At the DFT (r2SCAN) level, tetragonal AgO shows a magnetization M of 0.00 Bohr magnetons per atom.